Calculated properties

Calculations on a substitutional Cr impurity at the Al site in tetragonal ordered AlSb0.5As0.5 (#115) (chemically ordered alloy) with r2SCAN+rVV10 yield a unpaired electrons (charge +1) of 2, a unpaired electrons (charge 0) of 3, a unpaired electrons (charge -1) of 4, a local moment on the Cr atom (charge +1, in its PAW sphere) of 2.91 μB, a local moment on the Cr atom (charge 0, in its PAW sphere) of 3.11 μB and a local moment on the Cr atom (charge -1, in its PAW sphere) of 3.38 μB.

With HSE06 ΔSCF on r2SCAN geometries, we obtain for an O atom (neighbours Ga at 1.85 Å (which has 4 O), Ga at 1.87 Å (4 O), Zn at 2.00 Å (4 O); 2.5 Å from the defect) at an O vacancy holding one H (charge +1; as H on metal; the missing O was bonded to 2 Ga and 1 Zn; nearest metals Ga at 1.7 Å, Zn at 2.0 Å, Ga at 2.5 Å, Ga at 2.8 Å and Ga at 3.2 Å) in gallium zinc oxide (amorphous, 5 Ga per 1 Zn) (remark: not checked against measurements; a learned potential made the glass; without the cell's charged background, about 0.2 eV higher per unit of positive charge) a core-level O 1s binding-energy shift (relative to its element's mean in the defect-free film) of 0.42 eV.

With ωB97M-V/C-PCM//B3LYP-D4, we obtain for the reaction of the HF2⁻ anion with MoO2(OH)–OMoO2OH (model compound for MoO3) that cleaves the Mo–O linkage in water (3 additional explicit H₂O, etchant at 1 mol L⁻¹, path starting with binding of the new group at the metal center) (remark: this method missed its lab check; the change with temperature is unreliable; a lower path may exist; the metal has fewer neighbors than in many solids, so may react far more easily than its film; the metal may hold too few waters; ωB97M-V's barriers on metals are below measured ones; forms with a further bridge, which can be much lower, were left out) a log10 of the Eyring rate per bond in s⁻¹ (80 °C, 1 mol/L of etchant) of 5.9.

Calculations on the monoclinic P21/c phase of ZrO2 with 12.5% of its cations replaced by Ce plane by plane in adjacent cation planes normal to a of the polar phase (σ = 0, Zr28Ce4O64 supercell) with r2SCAN+rVV10 yield a mean static permittivity (at fixed strain) of 21.5, a lowest principal static permittivity (at fixed strain) of 17.8, a middle principal static permittivity (at fixed strain) of 22.4 and a highest principal static permittivity (at fixed strain) of 24.3.

With r2SCAN+rVV10//rev-vdW-DF2, we obtain for the reaction cyclo[CCHCHCHCHCH]* → CHCHCHCHCCH* on Cu(111) (remark: the same calculation in rev-vdW-DF2 missed its lab check) an activation barrier from the adsorbed reactant of 2.32 eV.

Calculations on a suspended 1.03 nm diameter [100]-oriented nanowire of cubic ZrN (#225) (wire stoichiometry Zr16N16, 32 atoms in the 1D unit cell, temperature 300 K, axial current flow) with r2SCAN meta-GGA (remark: not checked against measurements) yield a ballistic conductance of 9.14 G₀, a ballistic conductance per cross-sectional area of 0.843 ×10¹⁵ S/m², a ratio to the bulk's ballistic conductance per area of 0.803 and a ratio to the bulk's conductivity (at the same constant relaxation time) of 0.543.

With HSE06 hybrid DFT, we obtain for the vacancy–Zn complex (V_Al–Zn_Al) in alpha-Al2O3 (#167) (charge -1, spin 3/2, about C1 symmetry, nucleus: Zn with 6 O at 1.93 to 2.18 Å, part of the defect, 4.69 Å from the atom with the most spin) (remark: the ground state is unsure; the isotropic part lacks core polarization) a principal ⁶⁷Zn hyperfine value (smallest in size) of -6.01 MHz, a principal ⁶⁷Zn hyperfine value (middle in size) of -11.3 MHz and a principal ⁶⁷Zn hyperfine value (largest in size) of -12.1 MHz.

With rev-vdW-DF2, we obtain for atomic O on the ferromagnetic Co(0001) surface (the most weakly bound atom of an adsorbed layer of 4.2 O atoms/nm² (2 per cell), with the others left on the surface, most stable site) a vibrational frequency of O in the fixed host (lowest of three modes) of 375 cm⁻¹, a vibrational frequency of O in the fixed host (middle of three modes) of 377 cm⁻¹ and a vibrational frequency of O in the fixed host (highest of three modes) of 498 cm⁻¹.

With transition-state theory on r2SCAN+rVV10, we obtain for the reaction Si-O + CH3OH → Si-OCH3 + H-O of one molecule with one Si-O bond in Si36O75H6 model of amorphous SiO2 with a 1:6 OH-to-Si ratio (scission of a representative 1.64 Å bond, with 4 O around the attacked silicon and 2 Si subtending 132° at the leaving oxygen) (remark: not checked against measurements; the glass is a bond-switching model; may be several orders of magnitude too high; leaves out any barrier to the bond's final parting; no tunnelling or back reaction) a log10 of the rate constant in s⁻¹ (once the molecule is beside the bond, 25 °C) of -21.8.

Calculations on a surface Ga atom (bonded to 3 N, and to O of the adsorbate; 0.1 Å above the adsorbate-free surface's top heavy atom) beside reacted H2O (split into OH (on Ga) and H (on N)) on clean GaN(10-10) surface (adsorbed at a surface density of 1.01 × 10¹⁴ per cm²) with HSE06 ΔSCF on r2SCAN+rVV10 geometries (remark: its lab check passed, but had no case like this; its calibration, in a metal, may not carry over; other products may be lower) yield a core-level Ga 2p3/2 binding energy (from the vacuum level of the adsorbate-free surface, calibrated to one measured line) of 1121.70 eV.

With RPBE-D3//r2SCAN+rVV10, we obtain for EtOH adsorbed on fluorinated anatase TiO2(001), with 4.7 terminal F per nm² (adsorbed as the whole molecule, 0.78 per square nanometre) (remark: not checked against measurements; the real surface's reconstruction is left out) an adsorption energy (negative if bound) of -0.91 eV.

Calculations on a substitutional Nb impurity at the Ga site in 3C-GaP (overall spin moment 2 μB when the defect charge is 0, 1 μB when it is -1) with HISS (remark: the spin is unsure; such values missed their lab check) yield a vertical photoionization energy (electron release from charge -1) of 0.13 eV and a vertical emission energy if radiative (hole capture at charge -1) of 2.41 eV.

With r2SCAN+rVV10, we obtain for the band of the bend of OH bonded to two Hf (the higher in wavenumber of 2 such; one mode per cell) at the reacting site after the step O-H* + SiMe3(NMe2) → O-SiMe3* + HNMe2 on amorphous HfO2 surface carrying 6.7 × 10¹⁴ OH/cm² (1.2 nm² supercell) (remark: such values missed their lab check in r2SCAN+rVV10; one small patch, and a learned potential made the glass; the product may have lower forms) a harmonic wavenumber of 950 cm-1 and a harmonic wavenumber with D in place of H of 705 cm-1.

Calculations on cubic AlCo (#221) (uniaxial deformation normal to the (100) planes, Poisson effect suppressed) with r2SCAN meta-GGA (remark: run without spin, though a magnetic state lies lower at the highest stress; past the first instability in r2SCAN) yield a strain energy (at 30% tensile strain) of 514.2 meV/atom, a strain energy (at 33% tensile strain) of 590.3 meV/atom, a strain energy (at 36% tensile strain) of 668.7 meV/atom, a strain energy (at 39% tensile strain) of 748.8 meV/atom, a strain energy (at 42% tensile strain) of 830.6 meV/atom and a strain energy (at 45% tensile strain) of 914.1 meV/atom.

Calculations on a Ga atom (bonded to 4 O at 1.81 to 1.86 Å) in amorphous phase of In-Ga-Zn-O with 3:2:1 cation stoichiometry (pristine, quenched model 3) with r2SCAN meta-GGA (remark: such values missed their lab check; a learned potential made the glass) yield a quadrupole coupling C_Q of ⁷¹Ga of -12.3 MHz and a field-gradient asymmetry η of 0.51.

With PBEsol (partly with r2SCAN force constants) + T-matrix and Boltzmann transport, we obtain for a substitutional Au impurity at the Si site in zinc-blende Ge0.5Si0.5 (modeled as ordered, q = +1 defects at 1E20/cm³, no phonon scattering by electrons or holes) (remark: the same calculation in r2SCAN missed its lab check on dopants that give free carriers; rough, as its electronic state depends on the k-points; the real, disordered material conducts heat much less well; the force constants are rough) a reduction of the lattice thermal conductivity at 300 K of 83 % and an added thermal resistivity at 300 K of 45 m K/kW.

With harmonic transition-state theory on optB88-vdW//rev-vdW-DF2, we obtain for the reaction Ti(C6H6)* → Ti(cyclo[CCHCHCHCHCH])* + H* on Si/Ti-terminated C54-TiSi2(131) (axes a < b < c) (remark: the same calculation in rev-vdW-DF2 missed its lab check on barriers) a log10 of the forward rate constant in s⁻¹ (200 °C) of 3.5, a log10 of the forward rate constant in s⁻¹ (300 °C) of 5.1, a log10 of the forward rate constant in s⁻¹ (400 °C) of 6.3 and a log10 of the backward rate constant in s⁻¹ (300 °C, per site at unit coverages) of 8.3.

Calculations on a substitutional Se impurity at the O site in monoclinic ZrO2 (4-coordinate O site, mean O–Zr bond length 2.21 Å, spin-only moments 1 μB (charge +5) and 0 μB (charge +4)) with HISS (remark: it has rearranged away from the named sites; one charge is never the lowest (negative U); an unsure charge correction; the host also self-traps holes; such barriers missed their lab check, and real ones can be far lower) yield a classical capture barrier from the configuration-coordinate curves (hole capture at charge +4) of 0.03 eV and a Marcus capture barrier (hole capture at charge +4) of 0.03 eV.

Calculations on the elementary step CH3CH2I* → CH3CHI* + H* on Br-covered Mo(110) with 5.3 preadsorbed Br atoms per nm² (1.12 nm² surface supercell) with RPBE//rev-vdW-DF2 (remark: an adsorbed state may be short-lived; the layer rearranges into a higher form than its reference, and a lower one may exist; the path may rise further; only an estimate, as no saddle converged; further bonds break past the saddle; the top lies below the separated reactants or products) yield a reverse activation barrier from the separately adsorbed products of -1.49 eV.

With DFT (PBEsol), we obtain for the band of the skeletal bend at CH bonded to two C and Hf (the lower in wavenumber of 2 such; 4 modes per cell) at the reacting site after the step O-Hf(C5H5)2Cl* + H2O → O-Hf(C5H5)2(OH)* + HCl (earlier: HfCp2Cl2 binds at O-H and loses Cl as HCl) on hydroxylated (101) face of α-cristobalite SiO2 with 4.9 OH nm⁻² present as single silanols (1.6 nm² supercell) (remark: not checked against measurements; another conformer than in r2SCAN+rVV10; the product may have lower forms; rough, from few k-points) an infrared intensity (per cell, summed over both in-plane directions) of 8.6 km/mol.

Calculations on the Zn–Sb complex (Zn_Sn–Sb_Sn) in cassiterite (SnO2) (charge 0, spin 1/2, about Cs symmetry, nucleus: O with 2 Sn at 2.13 to 2.16 Å and 1 Zn at 2.27 Å, with the most spin) with PBEsol on HSE06 geometries yield an isotropic ¹⁷O hyperfine coupling a of -19.3 MHz, an axial ¹⁷O hyperfine coupling b (A∥ = a + 2b) of -74.6 MHz, a quadrupole coupling eQVzz/h of ¹⁷O of -4.77 MHz and a net spin on the atom (in its Voronoi cell) of 0.525 electrons.

Calculations on a substitutional W impurity at the In site in monoclinic ZnGaInO4 (#10) (Ga and Zn ordered in rows, charge +2, spin 1/2, on the In site with 6 O at a mean 2.19 Å, about Ci symmetry, nucleus: W with 6 O at 1.92 to 2.04 Å, part of the defect and with the most spin) with HSE06 hybrid DFT (remark: transition-metal guests' couplings missed their lab check; sensitive to the k-mesh; much of the isotropic part may be the PAW potential's error; the PAW potential made test molecules' isotropic parts too large; the orbital term is left out, and may be large; the isotropic part lacks core polarization; in a test radical the isotropic part was over 25% off the all-electron value) yield an isotropic ¹⁸³W hyperfine coupling a of -94.0 MHz.

With rev-vdW-DF2, we obtain for the reaction cyclo[CH2CHCHCHCHCH]* → C6H6* + H* on Mo/Si-terminated tetragonal MoSi2(110) a C-H distance in the transition state (breaking bond) of 1.41 Å, a magnitude of the transition state's imaginary frequency (rigid slab) of 633 cm-1, a net Bader charge on the adsorbate in the transition state of -0.32 e and a zero-point correction to the forward barrier of -0.18 eV.

With PBE0-D3(BJ)//ωB97X-D3(BJ), we obtain for the gas-phase insertion MoBr4 + SiF2 → Mo(SiBrF2)Br3 (remark: the same calculation in ωB97M-V missed its lab check on activation energies; a lower saddle may exist) a transition-state enthalpy at 298 K (relative to the separated reactants, triplet path, step 2 of 2) of -82.3 kJ/mol.